Simulation summary

Task: estimate the r²SCAN result for Mg₄Pd₂AgAu (space group R-3m, no. 166).
Answer: stiffness matrix element C11 154 GPa, stiffness matrix element C12 68.1 GPa, stiffness matrix element C13 53.9 GPa, stiffness matrix element C33 168 GPa, stiffness matrix element C44 27.8 GPa and stiffness matrix element C14 -20.1 GPa

Task: estimate the r²SCAN result for chantalite (CaAl₂SiO₄(OH)₄).
Answer: stiffness matrix element C16 -2.5 GPa

Task: estimate the r2SCAN+rVV10 result for SbOF (space group Pbca).
Answer: stiffness matrix element C44 33.1 GPa, stiffness matrix element C55 21.1 GPa and stiffness matrix element C66 13.0 GPa

Q: What does r²SCAN give for Ti4VRu3 (space group Pmmm)?
A: The stiffness matrix element C11 is 376 GPa, the stiffness matrix element C12 is 107 GPa, the stiffness matrix element C13 is 105 GPa, the stiffness matrix element C22 is 320 GPa, the stiffness matrix element C23 is 155 GPa and the stiffness matrix element C33 is 335 GPa.

Q: What does r²SCAN give for MgPt₆Ga₈ (space group R-3, no. 148)?
A: The stiffness matrix element C11 is 209 GPa, the stiffness matrix element C12 is 107 GPa, the stiffness matrix element C13 is 116 GPa, the stiffness matrix element C33 is 255 GPa, the stiffness matrix element C44 is 48.3 GPa and the stiffness matrix element C14 is -0.2 GPa.

Q: What does r²SCAN give for HoZn₃ (space group Pnma, no. 62)?
A: The stiffness matrix element C44 is 46.1 GPa, the stiffness matrix element C55 is 49.5 GPa and the stiffness matrix element C66 is 64.6 GPa.

Task: estimate the r²SCAN result for Ba2MgZn3Sn4 (space group P-4m2).
Answer: stiffness matrix element C11 79.4 GPa, stiffness matrix element C12 37.6 GPa, stiffness matrix element C13 27.8 GPa, stiffness matrix element C33 89.8 GPa, stiffness matrix element C44 36.7 GPa and stiffness matrix element C66 31.3 GPa

Q: What does r2SCAN+rVV10 give for Ba₂RhCuN (space group P4/mmm, no. 123)?
A: The stiffness matrix element C11 is 104 GPa, the stiffness matrix element C12 is 23.4 GPa, the stiffness matrix element C13 is 27.2 GPa, the stiffness matrix element C33 is 259 GPa, the stiffness matrix element C44 is 17.4 GPa and the stiffness matrix element C66 is 16.5 GPa.

Task: estimate the r2SCAN+rVV10 result for Sr₂InBi₄ (space group I4/mmm, no. 139).
Answer: stiffness matrix element C11 84.4 GPa, stiffness matrix element C12 17.0 GPa, stiffness matrix element C13 25.3 GPa, stiffness matrix element C33 63.0 GPa, stiffness matrix element C44 20.4 GPa and stiffness matrix element C66 13.3 GPa

Q: What does r2SCAN+rVV10 give for barium bromosilicate (space group C2/c, no. 15)?
A: The stiffness matrix element C46 is -2.7 GPa.

Q: What does r²SCAN give for brannerite-type ZnV2O6 (space group C2/m)?
A: The stiffness matrix element C44 is 49.3 GPa, the stiffness matrix element C55 is 45.5 GPa, the stiffness matrix element C66 is 52.3 GPa, the stiffness matrix element C15 is -20.9 GPa, the stiffness matrix element C25 is -53.2 GPa and the stiffness matrix element C35 is -50.2 GPa.

Q: What does r²SCAN give for ScHfSi₄ (space group Amm2, no. 38)?
A: The stiffness matrix element C11 is 271 GPa, the stiffness matrix element C12 is 86.7 GPa, the stiffness matrix element C13 is 52.1 GPa, the stiffness matrix element C22 is 219 GPa, the stiffness matrix element C23 is 69.3 GPa and the stiffness matrix element C33 is 141 GPa.

Q: What does r²SCAN give for Sc3Mn2Ga6 (space group Pnma)?
A: The stiffness matrix element C44 is 61.5 GPa, the stiffness matrix element C55 is 54.1 GPa and the stiffness matrix element C66 is 65.4 GPa.

Task: estimate the r²SCAN result for LaYMn₂Si₂C (space group Cm, no. 8).
Answer: stiffness matrix element C44 88.0 GPa, stiffness matrix element C55 66.7 GPa, stiffness matrix element C66 66.1 GPa, stiffness matrix element C15 12.5 GPa, stiffness matrix element C25 -1.2 GPa and stiffness matrix element C35 -21.0 GPa

Q: What does r²SCAN give for Ti₆TaAl₅ (space group Cmmm, no. 65)?
A: The stiffness matrix element C11 is 240 GPa, the stiffness matrix element C12 is 35.3 GPa, the stiffness matrix element C13 is 116 GPa, the stiffness matrix element C22 is 240 GPa, the stiffness matrix element C23 is 110 GPa and the stiffness matrix element C33 is 146 GPa.

Q: What does r²SCAN give for Sr₂AgSn₃ (space group Cm, no. 8)?
A: The stiffness matrix element C46 is -9.6 GPa.